Computed values

Formula, Symmetry, System, Method, "Near-Fermi-level density of states (DOS, window half-width ≈ 0.4 eV) [states/eV per atom]"
La5Pb3Sb, "P6_3/mcm, No. 193", "neutral La vacancy (7-fold site), 36-atom cell", HSE03, 0.608